crystal  symmetry  system  theory  ionization potential [eV]
Br6CsPbTl  P312  (11-20) face, 11.3 Å thin film  r2SCAN+rVV10  6.67